Compound & Symmetry & Method & Plasma frequency [eV] & RMS Fermi velocity [×10⁵ m/s] & Bulk resistivity × electron mean free path [×10⁻¹⁶ Ω m²] & min. plasma freq. [eV] & ω$_p$,max [eV] & Best-axis ρλ [×10⁻¹⁶ Ω m²] \\
\hline
orthorhombic ordered W$_{0.0625}$Mo$_{0.9375}$ & Cmmm, #65 & DFT-r2SCAN & 8.14 & 8.63 & 6.80 & 8.06 & 8.23 & 6.61 \\